DFT results

1. SnCsSe$_{3}$ (P$\bar{1}$): r2SCAN's bands fitted to HSE06's (with spin-orbit coupling) input bandgap (HSE06+SOC) 1.89 eV
2. Ga2TeSe2 (I41md), temperature: 900, bands: hse06, carriers: electrons, doping: 19: r2SCAN's bands fitted to HSE06's (with spin-orbit coupling) input bandgap (HSE06+SOC) 2.33 eV
3. Cd3BeTe4 (P-43m): r2SCAN's bands fitted to HSE06's (with spin-orbit coupling) input bandgap (HSE06+SOC) 1.80 eV
4. Y2CSe (P63/mmc), temperature: 600, bands: hse06, carriers: electrons, doping: 19: r2SCAN's bands fitted to HSE06's (with spin-orbit coupling) input bandgap (HSE06+SOC) 0.43 eV